{"compound": "rhombohedral Ca3(AsO4)2 (tricalcium arsenate)", "space_group": "No. 166", "experiment": "Ca3(AsO4)2 (phase not stated): density 3.62 g/cm³ (described as amorphous powder)", "method": "DFT (r2SCAN)", "density [g/cm³]": 4.05, "energy above competing phases [meV/atom]": 24, "cohesive energy [eV/atom]": 5.14}
{"compound": "Sr6Mg2Sb2Te5", "space_group": "P-3m1", "method": "hybrid DFT (HSE06)", "theoretical band gap [eV]": 1.83}
{"compound": "orthorhombic Rb2Zn3Sn2S8", "space_group": "No. 66", "method": "hybrid DFT (HSE06)", "theoretical band gap [eV]": 2.95}
{"compound": "W3Ru3C", "space_group": "Fd-3m", "system": "(211) surface", "method": "DFT (r2SCAN)", "surface energy [J/m2]": 2.66}